RbKNa2SeS (Imm2)
functional: r²SCAN+D4
remark: doubtful: it includes the strain energy of another functional's geometry
mixing enthalpy with respect to P4mm RbKNa2Se2 and P4mm RbKNa2S2: 3.954 meV atom⁻¹

SnInAgTi (Pmmm)
functional: PBEsol
bulk resistivity at room temperature: 19.1 μΩ-cm

tetragonal SrHfO3 (I4/mcm), +1.5% biaxial strain in the (110) plane
functional: r2SCAN
remark: without LO-TO splitting
ω_max(Γ): 807 cm^-1

AlCuNiTi (F-43m), biaxial ε_∥ = +0.5%, (001) plane
functional: EAM (force field)
lowest zone-center optical phonon frequency (negative if imaginary): 161.5 cm^-1